{"compound": "alpha-Al2O3", "space_group": "R-3c", "system": "Hf on Al's site, charge +1", "method": "DFT (r2SCAN)", "Hf displacement from the ideal lattice site [angstrom]": 0.11}
{"compound": "3C-SiC", "space_group": "F-43m", "system": "Hf on Si's site, neutral", "method": "DFT (r2SCAN)", "Hf displacement from the ideal lattice site [angstrom]": 0.00}
{"compound": "cubic boron arsenide", "space_group": "F-43m, no. 216", "system": "Hf_{B} center, relaxed off-site Hf configuration, +1 charge state", "method": "DFT (r2SCAN)", "Hf displacement from the ideal lattice site [angstrom]": 1.00}